compound  symmetry  theory  result  experiment
Sn3VS4Te4  C2  DFT (PBEsol)  ρ_calc 5.420 g/cm3; mean nearest-neighbour distance 2.567 Å; unit-cell parameter a 12.71 Å; cell parameter along the b axis 7.617 Å; cell parameter along the c axis 7.699 Å; cell angle beta (conventional cell) 120.7 °  -
HgZn2Te3  P1  HSE06 hybrid DFT  ρ_calc 7.096 g/cm3; mean nearest-neighbour distance 2.694 Å; unit-cell parameter a 4.384 Å; cell parameter along the b axis 7.694 Å; cell parameter along the c axis 10.80 Å; mean radius of the first coordination shell around the tellurium site 2.729 Å  -
WCu3  P4/mmm  r2SCAN meta-GGA  ρ_calc 12.27 g/cm3; mean nearest-neighbour distance 2.546 Å; unit-cell parameter a 2.628 Å; cell parameter along the c axis 7.341 Å; ⟨d⟩ from the Cu site to its 12 NNs 2.597 Å  -
1T-tungsten disulphide  -  rev-vdW-DF2  ρ_calc 7.682 g/cm3; mean nearest-neighbour distance 2.429 Å; unit-cell parameter a 3.204 Å; cell parameter along the c axis 6.029 Å; ⟨d⟩ from the W site to its 6 NNs 2.429 Å  WS2 (hexagonal, P63/mmc): density = 7.6 g/cm³ (298 K)